tetragonal Sc25Cd2N27 (space group I4/mmm, no. 139), middle impurity pair | HSE06 | density of states within about 0.4 eV of the Fermi level: 0.145 states/eV per atom
cubic TaVRuAl (space group F-43m, no. 216), (110) surface, slab thickness = 4.4 Å | r2SCAN | work function: 4.44 eV
CoNiCu6 (space group R3m), (11-20) surface, 3.7 Å film | r2SCAN | net magnetic moment: 0.34 μB/atom
rhombohedral In2TeSe (space group R-3m, no. 166), S(Se), sublattice concentration 1/7 | HSE06 | density of states within about 0.4 eV of the Fermi level: 0.418 states/eV per atom
PdCu3N (space group Pm-3m) | LDA | density of states within about 0.4 eV of the Fermi level: 0.130 states/eV per atom
monoclinic MgLaNi2As2 (space group C2/m, no. 12), Pb(Mg), sublattice concentration 1/4 | r2SCAN | density of states within about 0.4 eV of the Fermi level: 0.522 states/eV per atom
tetragonal Cs2PbGeBr6 (space group I4/mmm, no. 139), I(Br), sublattice concentration 1/18 | HSE06 | substitution energy: 0.47 eV
Ag2S3 (space group Fdd2), (100) surface, 12.0 Å film | WC | electron affinity: 4.43 eV